Formula; Space group; Method; Volume [Å³ per atom]
TaW3Mo4; Immm; PET-OMat-S (machine-learned potential); 16.2
YScTa2Ir4Sb3P; Pm; PBEsol; 19.9
SrMgBiI; R-3m; r²SCAN+D3(BJ); 36.8
GaBAs2; P3m1; r2SCAN; 18.1
YPd2Ga; Pnma; PBEsol; 17.7
CoPt4Ni; P4/mmm; r2SCAN; 13.9
Ga4AlBN4BiSb; Cm; r²SCAN+SOC; 14.9
Sr2ScBiO6; R-3; HSE06; 13.7
Cs4Pb4I3Cl9; Pm; PET-MAD-S 1.6 (machine-learned potential); 37.3
Ca2AgAuAs2; P-6m2; PBEsol; 21.7
HfTiRu; Cmcm; r2SCAN; 16.8
GdS2; P2_1/c; PBEsol; 19.7